{"formula": "B_Ni substitutional defect in amorphous Ni₆₀Nb₄₀", "case": "mean over sites", "xc": "r²SCAN", "remark": "a learned potential made the glass", "q_Bader(B) [e]": -0.89, "atomic volume of B from Bader analysis [Å3]": 10.4, "μ(B) [μ_B]": 0, "first-neighbour distance of the B atom [Å]": 2.05}